r2SCAN run on MoNbN2 (P-3m1), biaxially strained by -2% in the (0001) plane finished: atomic volume = 10.1 Å³/atom
PET-OMat-S (machine-learned potential) run on Cu2AgPt (R-3m) finished: elastic stiffness coefficient c44 = 38.98 GPa, Poisson's ratio νH in the Hill approximation = 0.349, longitudinal acoustic velocity (polycrystalline average) = 4.173 km s⁻¹, isotropic aggregate VS = 2.010 km s⁻¹, ΘD (elastic) = 276.7 K
PBEsol run on SnTiPb2O6 (Pmm2), biaxially strained by -1.5% in the (001) plane finished: hole eff. mass (directional harmonic avg.) = 0.533 m0, E(ε) − E(0) = 4.113 meV/atom, average of the two in-plane principal stresses (tension taken as positive) = -3.042 GPa
PBE+U run on CoEuGe2 (Immm) finished: total magnetic moment per atom = 1.74 μ_B/atom